Computed values

DFT-PBEsol gives CaPdGa2Ge (calcium palladium gallium germanide) (I4mm) a formation energy of -0.6 eV per atom.
DFT-r2SCAN predicts that the (110) surface plane of Sr3Cu4Al2 intermetallic (C2/m) (d_slab = 8.0 Å) has a mean distance to the nearest neighbour of 2.668 Å, a distance between the film's outermost nuclei of 7.298 Å and a shortest distance between two atoms of 2.409 Å.
DFT-PBEsol predicts that neutral Va_Al (next to 3 N) in GaAlNAs (Cm) (supercell of 36 atoms) has a density of states within about 0.4 eV of the Fermi level of 0.190 states/eV per atom.
DFT-HSE06 predicts that neutral Mo_W (site 1 of 2) in NbW2MoTe8 (niobium tungsten molybdenum telluride) (P3m1) (supercell size: 36 atoms, reference: pure elements) (remark: doubtful: it includes the strain energy of another functional's geometry) has a formation energy of -0.6 eV.
r2SCAN+SOC predicts that neutral Va_Ru in MgRuAs (magnesium ruthenium arsenide) (Pnma) (supercell of 24 atoms) has a density of states within about 0.4 eV of the Fermi level of 0.412 states/eV per atom.
rVV10 predicts that a 2D slab of NbSn2S6 (niobium tin sulfide) (P-31m) (thickness 1 layer) has a density of states within about 0.2 eV of the Fermi level of 0.250 states/eV per atom.
MACE-MPA-0 (machine-learned potential) gives Ni3Zn3Ga intermetallic (R-3m) a formation energy of -0.3 eV per atom.
DFT-PBEsol predicts that Ge_Nb in LaNbO4 (lanthanum niobium oxide) (I41/a) (1-in-8 replacement) has a net spin moment of the cell of 1 μB and a largest spin moment on one atom of 0.104 μB.